{"formula": "gas-phase reaction Rh(EtCp)(CO)2 + OH ⟶ Rh(cyclo[C(CHCH₃)CHCHCHCH])(CO)₂ + H₂O, an abstraction", "xc": "transition-state theory with Eckart tunneling on ωB97M-V//ωB97X-D3(BJ)", "remark": "not checked against measurements; overstated, as the saddle lies below the reactants", "log10 rate constant (cm3 molecule-1 s-1, 100 °C, high-P limit)": -10.1, "log10 rate constant (cm3 molecule-1 s-1, 200 °C, high-P limit)": -10.7, "log10 rate constant (cm3 molecule-1 s-1, 300 °C, high-P limit)": -11.1, "log10 rate constant (cm3 molecule-1 s-1, 400 °C, high-P limit)": -11.3}
{"formula": "Sc(N(CH₃)₂)3 + NH₂ → Sc(CH₃NCH₂)(N(CH₃)₂)2 + NH₃ in the gas phase", "xc": "transition-state theory with Eckart tunneling on PBE0-D3(BJ)//ωB97X-D3(BJ)", "remark": "not checked against measurements; in ωB97M-V at 300 °C it's limited by collisions, so only an upper bound; overstated, as the saddle lies below the reactants", "log10 rate constant (cm3 molecule-1 s-1, 100 °C, high-P limit)": -9.2, "log10 rate constant (cm3 molecule-1 s-1, 200 °C, high-P limit)": -9.2, "log10 rate constant (cm3 molecule-1 s-1, 300 °C, high-P limit)": -9.1, "log10 rate constant (cm3 molecule-1 s-1, 400 °C, high-P limit)": -9.1}
{"formula": "gas-phase reaction SiHI₂CH₃ + HI → SiHI₃ + CH₄", "xc": "transition-state theory with Eckart tunneling on PBE0-D3(BJ)//ωB97X-D3(BJ)", "remark": "the same calculation in ωB97M-V missed its lab check on rates", "log10 rate constant (cm3 molecule-1 s-1, 100 °C, high-P limit)": -37.4, "log10 rate constant (cm3 molecule-1 s-1, 200 °C, high-P limit)": -32.4, "log10 rate constant (cm3 molecule-1 s-1, 300 °C, high-P limit)": -29.1, "log10 rate constant (cm3 molecule-1 s-1, 400 °C, high-P limit)": -26.8}
{"formula": "homogeneous gas reaction MoOCl₃ + BCl₃ → Mo(BCl₂O)Cl₄ (addition route)", "xc": "transition-state theory with Eckart tunneling on CCSD(T)//ωB97X-D3(BJ)", "remark": "not checked against measurements; may be far slower at low pressure; its basis overbinds saddles with such heavy atoms, so the barrier is probably too low", "log10 rate constant (cm3 molecule-1 s-1, 100 °C, high-P limit)": -16.6, "log10 rate constant (cm3 molecule-1 s-1, 200 °C, high-P limit)": -16.4, "log10 rate constant (cm3 molecule-1 s-1, 300 °C, high-P limit)": -16.2, "log10 rate constant (cm3 molecule-1 s-1, 400 °C, high-P limit)": -16.1}
{"formula": "gas-phase abstraction ScCp2Cl + H → ScCp2 + HCl", "xc": "transition-state theory with Eckart tunneling on PBE0-D3(BJ)//ωB97X-D3(BJ)", "remark": "not checked against measurements", "log10 rate constant (cm3 molecule-1 s-1, 100 °C, high-P limit)": -15.2, "log10 rate constant (cm3 molecule-1 s-1, 200 °C, high-P limit)": -14.0, "log10 rate constant (cm3 molecule-1 s-1, 300 °C, high-P limit)": -13.3, "log10 rate constant (cm3 molecule-1 s-1, 400 °C, high-P limit)": -12.9}
{"formula": "homogeneous gas reaction IrH(PF₃)₄ + CH₃ → Ir(PF₃)₄ + CH₄ (abstraction route)", "xc": "transition-state theory with Eckart tunneling on ωB97M-V//ωB97X-D3(BJ)", "remark": "not checked against measurements; overstated, as the saddle lies below the reactants; strong spin-orbit coupling is left out", "log10 rate constant (cm3 molecule-1 s-1, 100 °C, high-P limit)": -13.6, "log10 rate constant (cm3 molecule-1 s-1, 200 °C, high-P limit)": -13.5, "log10 rate constant (cm3 molecule-1 s-1, 300 °C, high-P limit)": -13.4, "log10 rate constant (cm3 molecule-1 s-1, 400 °C, high-P limit)": -13.4}
{"formula": "the gas-phase protolysis Sn(CH3)4 + HCl → Sn(CH3)3Cl + CH4", "xc": "transition-state theory with Eckart tunneling on CCSD(T)//ωB97X-D3(BJ)", "remark": "the same calculation in ωB97M-V missed its lab check on rates; its basis overbinds saddles with such heavy atoms, so the barrier is probably too low", "log10 rate constant (cm3 molecule-1 s-1, 100 °C, high-P limit)": -25.9, "log10 rate constant (cm3 molecule-1 s-1, 200 °C, high-P limit)": -23.1, "log10 rate constant (cm3 molecule-1 s-1, 300 °C, high-P limit)": -21.3, "log10 rate constant (cm3 molecule-1 s-1, 400 °C, high-P limit)": -19.9}
{"formula": "the gas-phase silylation WO2Cl2 + SiHCl3 → WO2(SiCl3)Cl + HCl", "xc": "transition-state theory with Eckart tunneling on PW6B95-D3(BJ)//ωB97X-D3(BJ)", "remark": "not checked against measurements", "log10 rate constant (cm3 molecule-1 s-1, 100 °C, high-P limit)": -39.4, "log10 rate constant (cm3 molecule-1 s-1, 200 °C, high-P limit)": -34.2, "log10 rate constant (cm3 molecule-1 s-1, 300 °C, high-P limit)": -30.7, "log10 rate constant (cm3 molecule-1 s-1, 400 °C, high-P limit)": -28.3}
{"formula": "the gas-phase protolysis SiH(N(CH3)2)3 + HI → SiI(N(CH3)2)3 + H2", "xc": "transition-state theory with Eckart tunneling on r²SCAN-D4//ωB97X-D3(BJ)", "remark": "the same calculation in ωB97M-V missed its lab check on rates; a far lower saddle may exist", "log10 rate constant (cm3 molecule-1 s-1, 100 °C, high-P limit)": -26.8, "log10 rate constant (cm3 molecule-1 s-1, 200 °C, high-P limit)": -24.1, "log10 rate constant (cm3 molecule-1 s-1, 300 °C, high-P limit)": -22.3, "log10 rate constant (cm3 molecule-1 s-1, 400 °C, high-P limit)": -21.0}